{"formula": "5-atom Mo cluster on the β-Si3N4(10-10) surface with NH2 and NH groups at 4.5 and 4.5 per nm², respectively", "case": "lowest form found, unreacted with the surface", "xc": "r2SCAN+rVV10", "remark": "this method missed its lab check; rests on an intact structure that is metastable against reacting with the surface", "energy to split into adsorbed clusters of 3 and 2 atoms [eV]": 4.03}